Simulation summary

- CaNi$_2$O$_5$ (Pmmn), substitutional Pt on the Ni site, 1-in-8 replacement: r2SCAN+rVV10 density of states within about 0.4 eV of the Fermi energy 0.253 states/eV per atom, spin polarization P close to the Fermi level 25.37 %, total magnetic moment per cell 6.25 μ_B, maximum site-projected spin moment 0.931 μ_B
- W$_2$Fe$_3$Si (P6$_3$/mmc): PBEsol+DMFT largest local d moment surviving at long times in the paramagnet 0.770 μ_B, instantaneous d-shell moment (maximum over sites) 1.877 μ_B
- Ta$_3$Nb$_4$Co$_6$ (R-3m): HSE06 calculated band-gap energy 0.00 eV
- ZrNb2Al (P4/mmm), In substituting for Al, 1 in 8: HSE06 substitution energy 0.46 eV
- KCrC4H4O10 (C2/m), neutral O vacancy (site 3 of 3), 40-atom cell: GGA-PBEsol average outward movement of the atoms coordinating the defect site -0.060 Å, maximum change in position of a host atom 0.143 Å
- Ta$_2$W$_3$S$_5$Se$_5$ (Cm), neutral S vacancy (site 2 of 5), 30-atom supercell: optB88-vdW density of states within about 0.4 eV of the Fermi energy 0.334 states/eV per atom
- KBaSb (P31m), neutral Ba interstitial, 27-atom cell: r²SCAN (remark: doubtful: the moment doesn't fit the electron count, so bands are partly filled on this k-mesh) total magnetic moment per cell 1.754 μ_B, maximum site-projected spin moment 0.265 μ_B
- CaPdTeO6 (P312): HSE06 lattice parameter along the a axis 5.137 Å, lattice parameter c 5.076 Å, volumetric mass density 5.298 g/cc, mean distance to the closest neighbouring atom 1.982 Å, average distance d$_{avg}$ from Te to the 6 nearest atoms 1.925 Å
- Ti6V6Mn2Cu (Fmmm): r²SCAN volume 14.1 Å³/atom
- Mg2TiCuZn2CdSi2 (Amm2): r²SCAN volume 16.3 Å³/atom
- CoPtNi$_2$Al$_2$ (P4mm): PET-OMat-S (machine-learned potential) ΔE$_f$ -0.44 eV atom⁻¹
- (101)-oriented Co$_4$PdAl$_5$ surface (P4/mmm), 8.3 Å thick film: BEEF-vdW (remark: doubtful: it includes the strain energy of another functional's geometry) E$_{surf}$ 2.50 J/m^2
- (110)-oriented ScHfIrPd surface (F-43m), 6.9 Å thick film: MVS E$_{vac}$ − E$_F$ 4.01 eV
- HfSnPtS$_6$ (Cm): r2SCAN+D3(BJ) (remark: doubtful) hole conductivity effective mass (directional harmonic mean) 1.215 m_e
- Ca$_4$Zn$_3$Sn (R-3m), substitutional In on the Zn site (8-fold site), 1-in-12 replacement: BLYP (remark: doubtful: it includes the strain energy of another functional's geometry) substitution energy -0.61 eV
- La3CoBi (I4/mcm), (100) surface, 11.2 Å film: HSE06 E$_{vac}$ − E$_F$ 2.20 eV
- W$_3$Ge (Pm-3n), neutral W vacancy, W-rich environment, 32 atoms per supercell: PET-OMat-S (machine-learned potential) E$_f$ 1.28 eV
- Mg2InAl3O8 (C2/m), neutral Mg vacancy, 28-atom cell, from the pure elements: SCAN (remark: doubtful: it includes the strain energy of another functional's geometry) E$_f$ 8.79 eV
- BaTiO$_3$ (P2$_1$/m), substitutional Y on the Ba site, 1-in-6 replacement: GGA-PBEsol total magnetic moment per cell 1 μ_B, maximum site-projected spin moment 0.260 μ_B
- NaAg2AsO4 (I-42m): MACE-MPA-0 (machine-learned potential) stiffness matrix element C44 10.13 GPa, Poisson's ratio ν$_H$ in the Hill approximation 0.400, polycrystalline longitudinal sound velocity 3.868 km s⁻¹, v$_t$ (polycrystal) 1.580 km s⁻¹, Debye temperature from elastic wave velocities 210.7 K
- Ca$_2$V$_2$O$_7$ (C2/m): LDA volume 14.1 Å³/atom
- MgSiO3 post-perovskite (Cmcm), Bi substituting for Si, 8.33% Bi: GW (G0W0 from r2SCAN) calculated maximum gap around the Fermi energy 2.471 eV, calculated gap between the highest occupied and lowest unoccupied levels 2.033 eV; vs measured: undoped MgSiO3 (enstatite, Pbca): band gap = 8.8 eV (300 K, normal-incidence specular reflectance)
- Ga4SeSTe4 (Cm): LDA (remark: doubtful) hole conductivity effective mass (directional harmonic mean) 0.357 m_e
- Rb$_2$CdZn$_2$S$_4$ (C2/m): GAM (remark: doubtful: it includes the strain energy of another functional's geometry) ΔE$_f$ -0.74 eV atom⁻¹
- CoPt3Se8 (R-3m), Pd substituting for Pt, 16.7% Pd: rVV10 density of states within about 0.4 eV of the Fermi energy 0.445 states/eV per atom
- TaSi$_2$ (P3$_2$12), substitutional Cr on the Si site, 1-in-18 replacement: GGA-PBEsol density of states within about 0.4 eV of the Fermi energy 0.375 states/eV per atom, spin polarization P close to the Fermi level 9.50 %, total magnetic moment per cell 1.82 μ_B, maximum site-projected spin moment 1.667 μ_B
- TiCr$_2$Pt$_9$ (P4/mmm), substitutional Fe on the Cr site, 1-in-8 replacement: GGA-PBEsol density of states within about 0.4 eV of the Fermi energy 0.912 states/eV per atom, spin polarization P close to the Fermi level 39.82 %, total magnetic moment per cell 23.99 μ_B, maximum site-projected spin moment 3.340 μ_B
- Hf$_2$Zr$_2$FeNiAs$_2$ (Pm): r2SCAN+rVV10 volume 17.2 Å³/atom
- Sc6Zn2Cd3Si (Amm2): HISS density of states within about 0.4 eV of the Fermi energy 0.465 states/eV per atom, formation energy referenced to the Cmmm phases of Sc$_6$Zn$_5$Si and Sc$_6$Cd$_5$Si 18.84 meV atom⁻¹
- LaCo$_4$B (P6/mmm), substitutional Sr on the La site (20-fold site), 1-in-6 replacement: r²SCAN lattice parameter along the a axis 5.165 Å, lattice parameter c 6.738 Å, mean dopant–neighbour distance over the 20 closest atoms 3.177 Å, lattice volume change on a per-atom basis 0.579 %
- (010)-oriented ordered In$_{0.6}$Al$_{0.4}$P$_{0.6}$Sb$_{0.4}$ surface (Cm), 4.2 Å thick film: GGA-PBEsol electron affinity χ 3.70 eV
- (001)-oriented Rh$_6$Zn$_5$B surface (Immm), 12.2 Å thick film: GGA-PBEsol E$_{surf}$ 1.83 J/m^2